We ran HSE06 on AgCsC₂ (P4/mmm) and found that its ρ is 3.528 g cm⁻³, its average nearest-neighbour interatomic distance is 1.998 Å, its lattice constant a is 4.843 Å, its c is 5.314 Å and its average Ag-site bond length (2 nearest neighbors) is 2.038 Å.

In experiments on InCuSe2 (I-42d), the density is 5.75 g/cm³. We ran r2SCAN on InCuSe₂ (P-4m2) and found that its ρ is 5.677 g cm⁻³, its average nearest-neighbour interatomic distance is 2.474 Å, its lattice constant a is 4.126 Å, its c is 5.778 Å and its closest interatomic contact involving copper is 2.425 Å.

We ran r2SCAN on ZnCuPd (I4mm) and found that its ρ is 9.893 g cm⁻³, its average nearest-neighbour interatomic distance is 2.539 Å, its lattice constant a is 2.918 Å, its c is 9.281 Å and its average Cu-site bond length (12 nearest neighbors) is 2.685 Å.

When Cd₄Be₂SeTe₅ (P3m1) is calculated with r2SCAN, the ρ is 5.495 g cm⁻³, the average nearest-neighbour interatomic distance is 2.590 Å, the lattice constant a is 4.363 Å, the c is 21.71 Å and the average Be-site bond length (4 nearest neighbors) is 2.543 Å.